Calculated properties

PBEsol predicts that the band of the Ru-O stretch of OH bonded to Ru (one mode per cell) at the reacting site after the step O-Ru(C5H5)* + H2O → O-Ru(OH)* + CpH (earlier: RuCp2 binds at O-H and loses Cp as CpH) on (101)-oriented alpha-cristobalite SiO2 with 4.9 Q3 Si-OH surface sites per nm² (1.6 nm² cell) (remark: not checked against measurements; the product may have lower forms; less sure, as it couples to atoms that were held) has a per-cell infrared absorption intensity for light polarized normal to the surface of 23 km/mol. r2SCAN+rVV10 predicts that the band of the bend of GeH bonded to Ge and two Si (2 modes per cell) at the reacting site before the step GeH3* → GeH* + H2(g) (at two bonded surface atoms (Ge-GeH3 and Ge-H)) on otherwise H-terminated Si(110) (1.3 nm² cell) (remark: not checked against measurements) has a per-cell infrared absorption intensity for light polarized normal to the surface of 1.6 km/mol.